## As2 In3 Li1 S2 in P-4m2, #115
r2SCAN results
hole effective mass mh* harmonically averaged over directions: 0.228 mₑ

## Al2 Co2 Ir1 Mn2 Pd1 in Pmmm, #47
optPBE-vdW results
magnetic moment: 1.1 μ_B/atom

## Na2SnI4 (sodium tin iodide) in Cmmm, #65
LDA results
ΘD (elastic): 137.4 K

## Br10 Cl2 Cs3 Ir2 Rb1 in Pmm2, #25, pressure: 2 GPa
SevenNet-l3i5 (machine-learned potential) results
volume: 31 Å³ per atom

## cubic perovskite SrSnO3, under biaxial strain of -1.5% in the (111) plane
HSE06 results
remark: doubtful
hole effective mass mh* harmonically averaged over directions: 0.995 mₑ

## Pt-Ag-Zn compound Pt3AgZn2 in P4/mmm, #123
r2SCAN results
reflectance R at λ = 589 nm: 55.64 %
refractive index at 589 nm: 2.489
optical constant k at λ = 589 nm: 3.205
optical constant k at λ = 193 nm: 1.619

## chalcopyrite CdSiAs2
HSE06 results
volume: 24 Å³ per atom

## C7H5Br2NO2 in P-1, +1% uniaxial strain along [010]
rVV10 results
remark: doubtful
electron effective mass m*: 5.92 mₑ

## Pd7Pb in Fm-3m
GFN1-xTB (tight binding) results
frequency of the lowest Γ-point optical mode (negative values denote imaginary frequencies): 74.68 cm^-1

## CaNiGe2 (calcium nickel germanide) in Cmcm, #63
MACE-MPA-0 (machine-learned potential) results
volume: 19 Å³ per atom

## GaAlP2 (gallium aluminum phosphide) in C2/m, #12
PBEsol results
volume: 21 Å³ per atom

## InScZnO4 (indium scandium zinc oxide) in R3m, #160
WC results
electron effective mass m*: 0.26 mₑ

## Ge1 S7 Sb4 in P-3m1, #164
r2SCAN+rVV10 results
volume: 23 Å³ per atom

## Sc2MnTiO6 in R3
LDA results
remark: doubtful: it includes the strain energy of another functional's geometry
ΔHf: -3.4 eV/atom

## Ta3Y2S6 (tantalum yttrium sulfide) in R32, #155
r2SCAN results
ΔHf: -1.4 eV/atom

## Ti-Pt-Ni-Mg compound TiPtNiMg in F-43m, #216
SevenNet-0 (machine-learned potential) results
volume: 15 Å³ per atom

## L12 PtCu3, under biaxial strain of -1% in the (110) plane
TM results
density of electronic states g(E) within roughly 0.2 eV on either side of the Fermi level: 0.472 states/eV per atom

## Cu2 Ge1 S4 Zn1 in Ama2, #40, under biaxial strain of +0.75% in the (100) plane
AM05 results
density of electronic states g(E) within roughly 0.4 eV on either side of the Fermi level: 0.307 states/eV per atom

## Al5NPAs3 in R3m
PBEsol results
ΔHf: -0.4 eV/atom

## TiMn2Se6 (titanium manganese selenide) in P-3m1, #164, at the lattice parameters of TiMn2S6
mBEEF results
density of electronic states g(E) within roughly 0.2 eV on either side of the Fermi level: 0.378 states/eV per atom
spin polarization near the Fermi level: 0.00 %
largest on-site spin moment: 3.022 Bohr magnetons

## C3Se8 in P-1, at 1 GPa
HSE06+D3 results
calculated Eg: 1.8 eV

## Ge1 O2 Sc2 in I4/mmm, #139
r2SCAN results
ΔHf: -2.6 eV/atom

## La-Ga compound La5Ga4 in C2/m, #12
r2SCAN results
mean first-shell distance ⟨R⟩ for the Ga site: 2.623 Å

## S7 Sb4 Si1 in P-3m1, #164
rev-vdW-DF2 results
bulk modulus K: 39 GPa

## Mn2Rh3Ge in P-3m1, at 6 GPa
PBEsol results
magnetic moment: 1.5 μ_B/atom

## Na2TaBiS6 (sodium tantalum bismuth sulfide) in R-3, #148
MACE-MPA-0 (machine-learned potential) results
bulk modulus K: 34 GPa

## U-Ru-Ga compound URuGa5 in P4/mmm, #123, [001] axis strained uniaxially by +2.4%
LDA results
density of electronic states g(E) within roughly 0.4 eV on either side of the Fermi level: 0.913 states/eV per atom
largest on-site spin moment: 1.516 Bohr magnetons

## HgCd3Zn4Te8 in R3m, +1.2% shear strain between [0001] and [1-100]
Stillinger-Weber (force field) results
strain energy per atom: 0.221 meV/atom
shearing stress: 0.189 GPa

## C1 K1 N1 in R3m, #160, pressure: 10 GPa
TPSS results
electron effective mass m*: 0.74 mₑ

## MgHg4S2Se3 in Imm2
PET-MAD-S 1.6 (machine-learned potential) results
volume: 28 Å³ per atom

## C1 Ge3 Si2 in P3m1, #156, under biaxial strain of +1% in the (10-10) plane
GFN1-xTB (tight binding) results
density of electronic states g(E) within roughly 0.4 eV on either side of the Fermi level: 0.202 states/eV per atom
strain energy per atom: 1.684 meV/atom
mean in-plane stress σ∥ (positive = tensile): 1.339 GPa

## Bi2 Cu1 In1 O2 S2 in P-4m2, #115
r2SCAN+D3(BJ) results
density of electronic states g(E) within roughly 0.2 eV on either side of the Fermi level: 0.219 states/eV per atom